First-principles data

r2SCAN gives In$_3$TaTe$_4$ (space group I-43m) a G-modulus of 6 GPa and a Young's modulus E of 17 GPa. HSE06 predicts that SrSi$_4$O$_9$ (space group P2$_1$) (carriers: electrons) has a HSE06 conduction-band effective mass in the light-mass direction of 0.48 m₀, an effective mass m* of electrons along the axis of largest mass from the HSE06 hybrid functional of 0.51 m₀, an assured electron density-of-states effective mass (HSE06) of 0.49 m₀, a HSE06 Fermi surface complexity factor for electrons of 1, an assured electron Fermi-surface complexity factor N$_v$*K* at the HSE06 level of 1 and a minimum vertical separation between the two lowest conduction bands near the CBM (HSE06) of 1.4 eV. r2SCAN predicts that Re$_3$Si (space group P4$_2$/n) has a B$_0$ of 326 GPa. r2SCAN+rVV10 predicts that Ag$_3$VS$_4$ (space group P-43n) has a ρ$_{calc}$ of 5.07 g/cm³, a signed distance to the hull of all other phases (positive above) of 57 meV per atom and an E$_{coh}$ per atom of 3.76 eV/atom. r2SCAN predicts that HoCo2Ga (space group Pmma) has a formation energy per atom of -0.37 eV/atom. G0W0 from r2SCAN (with r2SCAN's spin-orbit coupling added) predicts that AlGeAsO$_6$ (space group P4$_2$nm) has a calculated E$_g$^dir (G0W0+SOC) of 4.86 eV and a calculated E$_g$,dir − E$_g$ (G0W0+SOC) of 0.00 eV. HSE06 gives La6Sc4Ga5BO24 (space group I-4c2) a cell volume per atom of 12.9 Å³/atom. r2SCAN predicts that ordered Sn$_{0.75}$Ge$_{1.25}$O$_3$ (space group R-3) has a ρ$_{calc}$ of 5.02 g/cm³ and an E$_{coh}$ per atom of 4.80 eV/atom. r2SCAN+rVV10 gives ordered BeTe$_{0.5}$Se$_{0.5}$(210) surface (space group Pna2$_1$) a surface energy of 0.57 J/m^2. r2SCAN+U predicts that LiCrTiO4 (space group P4122) has a formation energy per atom of -2.80 eV/atom. r2SCAN+D4 gives Ta$_2$Nb$_3$O$_{11}$Cl$_2$ (space group Amm2) a net magnetic moment μ of 0.00 μ_B/atom. r2SCAN+rVV10 predicts that CaGaSbO (space group R3m) has a cell volume per atom of 21.4 Å³/atom.